r2SCAN + spin-orbit coupling gives Ba$_{2}$GaSbO [P2$_{1}$/m] (remark: The undoped crystal's own electrons and holes change the coefficient by 10 μV/K or more up to 10¹⁹ per cm³ at 600 K and up to 10²⁰ at 900 K, and the second set's often at heavier doping and lower temperature too. Those values, of which some even have their sign reversed, hang on the gap, and on giving electrons and holes the same relaxation time. r2SCAN usually makes a gap too narrow. HSE06 gives these bands a gap of 0.51 eV) a undoped conductivity over relaxation time (300 K) of 0.0022 ×10¹⁸ per Ω m s, a undoped conductivity over relaxation time (600 K) of 0.17 ×10¹⁸ per Ω m s and a undoped conductivity over relaxation time (900 K) of 0.92 ×10¹⁸ per Ω m s. r2SCAN + spin-orbit coupling gives Sr4Bi2S [Cmce] (remark: The undoped crystal's own electrons and holes change the coefficient by 10 μV/K or more up to 10¹⁸ per cm³ at 900 K, and the second set's often at heavier doping and lower temperature too. Those values hang on the gap, and on giving electrons and holes the same relaxation time. r2SCAN usually makes a gap too narrow. HSE06 gives these bands a gap of 0.62 eV) a undoped conductivity over relaxation time (600 K) of 0.0040 ×10¹⁸ per Ω m s and a undoped conductivity over relaxation time (900 K) of 0.061 ×10¹⁸ per Ω m s. r2SCAN + spin-orbit coupling gives BiInS$_{2}$ [R$\bar{3}$m] (remark: The undoped crystal's own electrons and holes change the coefficient by 10 μV/K or more up to 10²¹ per cm³ at 300 K, up to 10²¹ at 600 K and up to 10²¹ at 900 K, and the second set's often at heavier doping and lower temperature too. Those values, of which some even have their sign reversed, hang on the overlap, and on giving electrons and holes the same relaxation time. r2SCAN can close a real gap. HSE06 gives these bands no gap) a undoped conductivity over relaxation time (a, 300 K) of 450 ×10¹⁸ per Ω m s, a undoped conductivity over relaxation time (a, 600 K) of 440 ×10¹⁸ per Ω m s, a undoped conductivity over relaxation time (a, 900 K) of 440 ×10¹⁸ per Ω m s, a undoped conductivity over relaxation time (c, 300 K) of 6.7 ×10¹⁸ per Ω m s, a undoped conductivity over relaxation time (c, 600 K) of 7.1 ×10¹⁸ per Ω m s and a undoped conductivity over relaxation time (c, 900 K) of 8.1 ×10¹⁸ per Ω m s. r2SCAN + spin-orbit coupling gives AgCd$_{2}$GaS$_{4}$ [I$\bar{4}$2m] a undoped conductivity over relaxation time (a, 900 K) of 0.0012 ×10¹⁸ per Ω m s and a undoped conductivity over relaxation time (c, 900 K) of 0.0013 ×10¹⁸ per Ω m s.